Within DFT-r2SCAN, MnFePd2 (#123) is found to have a maximum on-site magnetic moment of 4.07 Bohr magnetons, a magnetisation μ0M of 0.00 T, a magnitude of the spin polarisation of the Fermi-level density of states of 0.0 % and an energy of the lowest non-ferromagnetic order relative to the ferromagnetic state of -21 meV per magnetic atom.
KCdBi (#129) was studied in r²SCAN+rVV10, where its calculated density equals 6.05 g/cm3, its energy above the convex hull of competing phases equals 6 meV per atom, its cohesive energy equals 2.02 eV per atom and its DOS(EF) equals 0.07 per eV per atom.
1T-HfSe2 (P-3m1) was studied in r²SCAN+rVV10, where its volume per atom equals 25.2 Å³/atom.
Within r²SCAN+U, AlMoO(PO4)2 (P4/ncc) is found to have a maximum on-site magnetic moment of 0.43 Bohr magnetons, a magnetisation μ0M of 0.00 T and an energy of the lowest non-ferromagnetic order relative to the ferromagnetic state of -1 meV per magnetic atom.